Simulation summary

With DFT-r2SCAN, we obtain for the Σ9 (221)[1-10] symmetric tilt grain boundary in CsCl-type NiAl (remark: a lower structure may exist) a shortest aluminum-aluminum distance of 2.65 Å, a minimum Al-Ni distance of 2.34 Å and a shortest nickel-nickel distance of 2.40 Å.
Calculations on the Σ5 (001) twist grain boundary in fcc Al with DFT-r2SCAN yield a shortest aluminum-aluminum distance of 2.61 Å.
Calculations on the Σ17 (334)[1-10] symmetric tilt grain boundary in CsCl-type RuAl with DFT-r2SCAN yield a shortest aluminum-aluminum distance of 2.44 Å, a minimum Al-Ru distance of 2.39 Å and a shortest ruthenium-ruthenium distance of 2.29 Å.
Calculations on the Σ27 (552)[1-10] symmetric tilt grain boundary in CsCl-type IrAl with DFT-r2SCAN (remark: a lower structure may exist) yield a shortest aluminum-aluminum distance of 2.78 Å, a minimum Al-Ir distance of 2.32 Å and a shortest iridium-iridium distance of 2.73 Å.